Simulation summary

Formula & Space group & System & Method & Remark & Result \\
\hline
amorphous multicomponent oxide with In, Ga and Zn cations in a mole ratio of 1:4:1 & - & O atom (bonded to 1 In, 1 Ga and 1 Zn; 3.66 Å from the defect) at an O vacancy holding one H (charge +1; as H on metal; the missing O was bonded to 1 In, 1 Ga and 1 Zn; nearest metals Ga at 1.9 Å, In at 2.1 Å, Zn at 2.2 Å, Ga at 3.5 Å and Zn at 3.6 Å) & LAK on r2SCAN geometries & such values missed their lab check; a learned potential made the glass & electric quadrupole coupling constant C_Q of the O-17 nucleus 4.41 MHz \\
Al on Si's site with added H near the interface of nitrided SiO2 on the polar faces of 4H-SiC & - & 5.8 Å deep on the 4H-SiC side of interface 1, nitrided SiO$_2$/Si-face 4H-SiC(0001) & DFT (r2SCAN) & one site in one model; not checked against measurements & binding energy of H relative to a free H atom (positive if bound), charge state 0 before and after binding 2.11 eV; binding energy of H relative to a free H atom (positive if bound), charge state -1 before and after binding -0.56 eV; binding energy with respect to free atomic hydrogen (positive when bound) for E$_F$ at the valence band edge of 4H-SiC 2.11 eV; energy released on binding a free H atom with the Fermi level in the middle of the 4H-SiC band gap 1.13 eV; energy released on binding a free H atom with the Fermi level at the bottom of the 4H-SiC conduction band 0.59 eV \\
amorphous HfO2 with 6.7 OH per nm², then modified (OH replaced by Br: 1.7 per nm²) & - & recoil ejection of HfBr from the surface, kick along the outward normal to the group HfBr as a whole, which has 5 Hf-O bonds to the surface and whose Hf lies 2.58 Å below the highest atom, 1.19 nm² cell at 0 K, one trajectory after a recoil of 16.45 eV, the departing fragment being the kicked atoms with any ligands that hung on them, less any that have broken away & r2SCAN molecular dynamics & may be off, as the trajectory didn't conserve energy well; a learned potential made the glass & height gained by the departing fragment at t = 14.8 fs 0.51 Å; height gained by the departing fragment at t = 31.3 fs 1.02 Å; height gained by the departing fragment at t = 50.8 fs 1.54 Å; height gained by the departing fragment at t = 73.3 fs 2.01 Å; height gained by the departing fragment at t = 101.78 fs 2.52 Å; height gained by the departing fragment at t = 133.28 fs 3.01 Å \\
OH-terminated α-cristobalite SiO$_2$(101) with 4.9 single Si-OH groups per nm² & - & band of the torsion of OH bonded to Hf (one mode per cell) at the reacting site after the step O-HfI3* + H2O → O-HfI2(OH)* + HI (earlier: HfI4 binds at O-H and loses I as HI), cell area 1.6 nm² & r2SCAN+rVV10 & the product may have lower forms; less sure, as it couples to atoms that were held & fraction of the band's vibrational character from the assigned motion 77 % \\
NbCl$_5$ on the Si-terminated (10$\bar{1}$2) surface of NbSi$_2$ precovered with 7.8 Cl/nm² & - & surface cell area 1.53 nm² & rev-vdW-DF2 & the surface itself rearranges; the layer has a lower arrangement that the search missed & net charge of the adsorbed species by Bader analysis -0.01 e; Δφ on adsorption -0.09 eV; highest unscaled harmonic adsorbate frequency ω$_{max}$ 427 1/cm \\
one Pb atom on free-standing monolayer 1T-HfSe2 with two Se vacancies, one in each face and as close as they can be & - & - & r2SCAN+rVV10 & not checked against measurements; may not be converged; the empty opening is metastable; leaving the opening costs more & activation energy for penetration of the sheet from the site where it lands 0.39 eV \\
reaction Ni(CH2CHCH2)(Cp)* → Ni(CH2CHCH)(Cp)* + H* on Ni-terminated δ-Ni2Si(100) (axes b < a < c) precovered with 2.9 N(CH3)2 per nm² & - & surface cell area 1.05 nm² & harmonic transition-state theory on r2SCAN+rVV10//rev-vdW-DF2 & the same calculation in rev-vdW-DF2 missed its lab check on clean surfaces' barriers; the surface itself rearranges; the layer rearranges into a higher form than its reference, and a lower one may exist; may be too fast, as any rise to the separated fragments isn't counted & base-10 logarithm of the reaction probability per incident gas molecule at 300 °C, if not blocked by the layer 0.0 \\
a 5-atom Sb cluster on bare TaC(100) & - & lowest flat-lying form & r2SCAN+rVV10 & - & closest Sb···Sb contact within the cluster 2.84 Å; closest contact with a surface C atom 2.18 Å; net Bader charge of the cluster -0.84 e; μ$_{spin}$(cluster), Hirshfeld 0.0 μ_B; energy to detach the cluster from the support with its shape held frozen (positive if bound) 8.09 eV \\
C & Fd-3m & Mo on C's site, charge -1, spin 1/2, about D2d symmetry, nucleus: C with 4 C at 1.50 to 1.56 Å, 2.57 Å from the atom with the most spin, mean of 4 alike & r2SCAN on HSE06 geometries & - & ∫(ρ↑ − ρ↓) dV over the atom's Voronoi cell 0.023 electrons \\
tetragonal rutile tin(IV) oxide & - & Ta–vacancy defect pair (Ta$_{Sn}$–V$_{Sn}$), charge -2, spin 1/2, about C1 symmetry, nucleus: Sn with 6 O at 2.05 to 2.08 Å, 3.98 Å from the atom with the most spin & hybrid DFT (HSE06) & the isotropic part lacks core polarization & Fermi contact term of the ¹¹⁹Sn hyperfine interaction 21.4 MHz; ¹¹⁹Sn dipolar hyperfine coupling T (A∥ = a$_{iso}$ + 2T) -0.28 MHz \\
amorphous multicomponent oxide with In, Ga and Zn cations in a mole ratio of 3:1:1 & - & In atom (bonded to 5 O; to 4 O without the defect; 3.85 Å from the defect) at interstitial H (charge -1; as a hydroxyl; nearest metals Ga at 2.5 Å, In at 2.6 Å, In at 2.6 Å, Ga at 2.6 Å and In at 3.1 Å) & DFT (r2SCAN) & not checked against measurements; a learned potential made the glass; metals trap two of the electrons, and in HSE06 such forms are almost never as stable as charge +1; without the cell's charged background, about 0.2 eV higher per unit of positive charge; with the core hole its sign may differ & initial-state chemical shift of the In 1s binding energy from its mean in the defect-free film -0.07 eV; initial-state contribution to the In 1s binding energy shift, referenced to the same atom with no defect present 0.05 eV \\
aluminium nitride & - & Hf–O defect pair (Hf$_{Al}$–O$_{N}$), charge -1, spin 1/2, about Cs symmetry, nucleus: N with 4 Al at 1.87 to 1.94 Å, 4.12 Å from the atom with the most spin, mean of 2 alike & hybrid DFT (HSE06) & - & ¹⁴N principal hyperfine coupling constant (smallest in magnitude) 5.17 MHz; nitrogen-14 hyperfine interaction tensor eigenvalue with the middle absolute value 5.38 MHz; principal ¹⁴N hyperfine coupling constant of largest magnitude 7.67 MHz; core contribution to A$_{iso}$(¹⁴N) -0.51 MHz \\
In-Ga-O in the amorphous phase (In:Ga at. ratio 1:2) & - & O atom (bonded to 3 In at 2.03 to 2.14 Å), no defects, quench #7 & DFT (r2SCAN) & such values missed their lab check; a learned potential made the glass & electric quadrupole coupling constant C_Q of the O-17 nucleus 4.60 MHz; quadrupolar asymmetry 0.77 \\
Si:Cd (Fd-3m, [Cd] = 3.9×10²⁰ cm⁻³, 0.781% of Si sites) & - & periodically repeated neutral dopants, lattice constants fixed at the undoped r2SCAN values, no SOC & DFT (r2SCAN) & not checked against measurements & calculated forbidden energy gap of the dopant-free host 0.779 eV \\
short-circuited Mo(110)/wurtzite Al$_{0.67}$Sc$_{0.33}$N(0001)/Mo(110) capacitor & - & 8 cation planes thick, ordered alloy with zigzag chains of the rarer cation, at +2% biaxial strain, bcc Mo strained to fit the film, abrupt single-domain model, at the interface that the polarization points away from & r2SCAN+rVV10 & not checked against measurements; the electrode is strained by up to 5.7% & 2D density of Sc(film)···Mo(electrode) close contacts 13.9 per nm²; closest Sc(film)···Mo(electrode) contact 2.69 Å; ⟨d⟩ of Sc(film)–Mo(electrode) contacts 3.22 Å \\
amorphous multicomponent oxide with In, Ga and Zn cations in a mole ratio of 1:1:4 & - & Zn atom (with a share of the trapped electrons; neighbours O at 1.96 and 1.97 Å; nearest metal Zn at 2.42 Å; 1.66 Å from the defect) at an O vacancy with one H 4.2 Å away (charge -1; as H on metal; the missing O was bonded to 4 Zn; the metals nearest to the vacant site are Zn at 1.5 Å, Zn at 1.7 Å, In at 2.1 Å, Zn at 2.7 Å and Zn at 3.3 Å) & LAK ΔSCF on r2SCAN geometries & not checked against measurements; a learned potential made the glass; it may ionize in a larger cell; metals trap two of the electrons, and in HSE06 such forms are almost never as stable as charge +1; without the cell's charged background, about 0.2 eV higher per unit of positive charge & Zn 2p XPS binding energy shift vs. the mean over Zn atoms in the defect-free film -0.24 eV \\
BiSbTe3 & P2/m & Pt on Sb's site, an ordered alloy & hybrid DFT (HSE06) & this method missed its lab check & most positive stable charge state 1 e; minimum stable charge state -1 e \\
a shorted capacitor of tetragonal (P4mm) PbTiO3 (001) between Rh(001) electrodes & - & 16 cation planes thick, ending in TiO2 below and PbO above, fcc Rh strained to fit the film, abrupt single-domain model, at the top electrode & TASK on r2SCAN+rVV10 geometries & the same calculation in r2SCAN+rVV10 missed its lab check; carriers spilled into the film in r2SCAN+rVV10, so barriers and fields reflect a pinned band edge, not the interface; includes any change in the interface's bonding & change in electron Schottky barrier height on polarization reversal (P away from minus toward the electrode) 0.08 eV \\
In-Zn-O in the amorphous phase (In:Zn at. ratio 1:2) & - & 84 O atoms, no defects, quench #5 & DFT (r2SCAN) & not checked against measurements; a learned potential made the glass & mean O 1s core-level binding-energy shift in the initial-state approximation for the 6 sites coordinated by 2 In and 1 Zn, referenced to the mean of all O sites -0.41 eV; mean O 1s core-level binding-energy shift in the initial-state approximation for the 22 sites coordinated by 2 In and 2 Zn, referenced to the mean of all O sites 0.04 eV; mean O 1s core-level binding-energy shift in the initial-state approximation for the 10 sites coordinated by 3 In and 1 Zn, referenced to the mean of all O sites -0.01 eV; mean O 1s core-level binding-energy shift in the initial-state approximation for the 27 sites coordinated by 1 In and 3 Zn, referenced to the mean of all O sites 0.05 eV; initial-state ΔBE(O 1s), avg. of the 12 atoms bonded to 4 Zn vs. avg. of all O 0.14 eV \\
gaseous SbMe2(NiPr2) & - & name: (diisopropylamido)dimethylantimony & binary-encounter-Bethe (BEB) theory on Hartree-Fock orbitals with an ωB97M-V threshold & not checked against measurements & electron ionization (EI) cross-section peak energy 72 eV \\
initially bare α-Al2O3(0001), then modified (added HF: 0.7 per nm²) & - & recoil ejection of F from the surface, single recoil event of 8.389 eV, outermost F knocked outward at 0° to the surface normal, 1 F-Al bond to the substrate, 1.37 nm² supercell at 0 K & r2SCAN molecular dynamics & the fragment may still share charge with the slab where its flight was stopped & normal translational energy E$_n$ of F at time 6.05 fs 6.76 eV; normal translational energy E$_n$ of F at time 13.03 fs 4.87 eV; normal translational energy E$_n$ of F at time 19.8 fs 3.69 eV; normal translational energy E$_n$ of F at time 28.77 fs 2.73 eV; normal translational energy E$_n$ of F at time 39.27 fs 2.21 eV \\
bixbyite diindium trioxide & - & Mo atom occupying an In lattice site (Mo$_{In}$), C2 In site, +2 charge, spin-polarized with 1 unpaired electron(s), phonon–carrier scattering neglected & PBEsol (partly with r2SCAN force constants) + T-matrix and Boltzmann transport & the same calculation in r2SCAN missed its lab check on dopants that give free carriers; the defect's scattering is probably a little low; leaves out scattering by the defect's spin or reorientation; the force constants are rough; sensitive to a small gap between the defect's levels & lattice thermal conductivity at room temperature for a defect concentration of 1 × 10¹⁷ cm⁻³ 12.8 W/m·K; phonon thermal conductivity at room temperature and a defect density of 1 × 10¹⁸ cm⁻³ 12.8 W/m·K; k$_L$ (300 K, defect conc. 1e19 cm⁻³) 12.6 W/m·K; lattice thermal conductivity at room temperature for a defect concentration of 1 × 10²⁰ cm⁻³ 11.3 W/m·K; phonon thermal conductivity at room temperature and a defect density of 1 × 10²¹ cm⁻³ 7.47 W/m·K \\
glassy Ga$_2$O$_3$ & - & Ga atom (bonded to 5 O; to 4 O without the defect; 3.79 Å from the defect) at an O vacancy with one H 3.0 Å away (charge -1; as H on metal; the missing O was bonded to 3 Ga; the metals nearest to the vacant site are Ga at 1.5 Å, Ga at 1.8 Å, Ga at 2.3 Å, Ga at 3.2 Å and Ga at 3.5 Å) & DFT (r2SCAN) & not checked against measurements; a learned potential made the glass; metals trap two of the electrons; without the cell's charged background, about 0.2 eV higher per unit of positive charge; with the core hole its sign may differ & initial-state chemical shift of the Ga 1s binding energy from its mean in the defect-free film -0.23 eV; initial-state contribution to the Ga 1s binding energy shift, referenced to the same atom with no defect present -0.28 eV \\
SiHI$_2$–H bond-breaking step SiH$_2$I$_2$* → SiHI$_2$* + H* on Si-terminated t-WSi$_2$(112) with 9.6 CO nm⁻² preadsorbed & - & surface cell area 1.24 nm² & RPBE//rev-vdW-DF2 & the layer has a lower arrangement that the search missed; the surface itself rearranges; counts from the reactant's rearranged layer; the search may have missed a lower arrangement of the layer; may include a further rebuilding of the surface; the layer is metastable; only an estimate, as no saddle converged; it binds differently on the clean surface; the top lies below the separated reactants or products & TS energy shift, covered minus clean surface, gas-referenced 1.37 eV \\
diamond cubic Si & Fd-3m & interstitial Cl, charge 0, spin 1/2, about C2 symmetry, nucleus: Cl with 2 Si at 2.17 Å, part of the defect, 2.17 Å from the atom with the most spin & hybrid DFT (HSE06) & the cell is far too small for this state; sensitive to the k-mesh; the isotropic part lacks core polarization; in a test radical the isotropic part was over 25% off the all-electron value & isotropic part of the ³⁵Cl hyperfine interaction 43.7 MHz; A$_{aniso}$(³⁵Cl) (A∥ = A$_{iso}$ + 2A_aniso) -1.28 MHz \\
SiH$_2$I$_2$ on wurtzite ZnO(0001) hydroxylated with 5.6 bridging OH per square nanometre & - & molecular adsorption, coverage 0.92 nm⁻² & r2SCAN+rVV10 & the slab has an unscreened polarization field; at best metastable, as a reacted form is lower in r2SCAN+rVV10; a bond of the surface opens & net charge of the adsorbed species by Bader partitioning 0.13 e; adsorption-induced vacuum level shift 2.18 eV \\
single Co adatom on Ag-substituted Ta(110) (Ag in 1/4 of the top layer) & - & - & RPBE & not checked against measurements; functionals disagree on its spin; the added element's arrangement is assumed & activation energy for adatom hopping along the easiest direction 1.127 eV; E$_a$ (exchange mechanism, adatom with surface atom) 0.623 eV \\
ScAl & Pm$\bar{3}$m, cubic & Re diffusion via vacancies, Re substituting for Sc together with an Sc vacancy as the initial state, whose lowest-energy solute-vacancy complex places Re on an Al site & RPBE on r2SCAN geometries & the same calculation in r2SCAN missed its lab check & extrinsic diffusion activation energy (fixed vacancy concentration) 1.08 eV \\
gallium mononitride & - & Cd–In defect pair (Cd$_{Ga}$–In$_{Ga}$), charge 0, spin 1/2, about Cs symmetry, nucleus: In with 4 N at 2.10 to 2.11 Å, part of the defect, 5.15 Å from the atom with the most spin & PBEsol on HSE06 geometries & the isotropic part lacks core polarization & Fermi contact hyperfine parameter a of ¹¹⁵In -53.4 MHz; axial component of the ¹¹⁵In hyperfine tensor, (A∥ − a$_{iso}$)/2 5.02 MHz \\
RhCp(CO)2 adsorbed on Rh(100) & - & - & optB88-vdW//rev-vdW-DF2 & the same calculation in rev-vdW-DF2 missed its lab check; an adsorbate's ring lies on the surface, and has nearly left its metal & adsorption energy ΔE$_{ads}$ (exothermic negative) -3.96 eV; formation energy referenced to solid Rh and gas-phase CH$_4$, H$_2$O and H$_2$ 6.01 eV \\
Ce-doped polar orthorhombic ZrO$_2$ (Pca2₁) with Ce on 12.5% of cation sites & - & (001)-oriented film at -2% epitaxial strain, biaxial, one Zr$_{28}$Ce$_4$O$_{64}$ special quasirandom structure, uniform switching in which polar layers become spacers and vice versa & DFT (PBEsol) & the same calculation in r2SCAN+rVV10 missed its lab check; real films switch at far lower fields & forward intrinsic coercive field (maximum-slope estimate from the switching path) 6.3 MV/cm; homogeneous-switching coercive field from the path's steepest slope, backward 6.0 MV/cm \\
hafnium zirconate & Pc, monoclinic & Al–Al defect pair (Al$_{Zr}$–Al$_{Zr}$), polar orthorhombic phase, Hf and Zr in alternate (001) planes, charge -1, spin 1/2, about C1 symmetry, nucleus: Zr with 7 O at 2.04 to 2.32 Å, 3.55 Å from the atom with the most spin & PBEsol on HSE06 geometries & this charge is never the stable one; the isotropic part lacks core polarization & ⁹¹Zr dipolar hyperfine term T (A∥ = a$_{iso}$ + 2T) -0.63 MHz \\